Simulation summary

amorphous GaZnO_x (Ga/Zn = 5/1), O atom (bonded to 3 Ga; 3.01 Å from the defect) at an O vacancy holding one H (charge +1; as H on metal; the missing O was bonded to 3 Ga; nearest metals Ga at 1.8 Å, Ga at 2.3 Å, Ga at 3.1 Å, Zn at 3.1 Å and Ga at 3.5 Å) / r²SCAN (remark: not checked against measurements; a learned potential made the glass; without the cell's charged background, about 0.2 eV higher per unit of positive charge; with the core hole its sign may differ) / initial-state ΔBE(O 1s) vs. the O mean in the defect-free film: 0.60 eV / ΔEB(O 1s, initial state) with respect to the same site in the defect-free cell: 0.20 eV
InP(110), clean surface, band of the antisymmetric C-H stretch of CH3 bonded to N (the higher in wavenumber of 2 such; 2 modes per cell) at the reacting site after the step SiMe3(NMe2) → SiMe3* + NMe2*, cell covering 1.5 square nanometres / r²SCAN+rVV10 (remark: the product may have lower forms) / intensity-weighted harmonic frequency ΣI_iω_i/ΣI_i: 3041 cm^-1 / 0→1 transition wavenumber (Morse oscillator estimate): 2909 cm^-1 / harmonic frequency with H replaced by D: 2249 cm^-1
c-diindium trioxide, Ga at the In position paired with Al at the In position, charge +1, spin 1/2, on the In site with 6 O at a mean 2.18 Å and the In site with 6 O at a mean 2.19 Å, about C1 symmetry, nucleus: O with 1 Al at 2.05 Å, 1 Ga at 2.06 Å and 2 In at 2.30 to 2.36 Å, 2.53 Å from the atom with the most spin / r²SCAN on HSE06 geometries (remark: in a test radical the isotropic part was over 25% off the all-electron value) / ¹⁷O isotropic hyperfine coupling constant: -22.4 MHz / axial component of the ¹⁷O hyperfine tensor, (A∥ − A_iso)/2: -22.3 MHz
elemental silicon, substitutional S paired with substitutional Pt, charge -1, spin 1/2, about Cs symmetry, nucleus: Si with 4 Si at 2.36 to 2.37 Å, 3.83 Å from the atom with the most spin, mean of 2 alike / HSE06 (remark: this charge is never the stable one; the isotropic part lacks core polarization) / Fermi-contact hyperfine coupling a for silicon-29: -42.3 MHz / axial component b of the ²⁹Si hyperfine tensor (A∥ = a + 2b): -3.92 MHz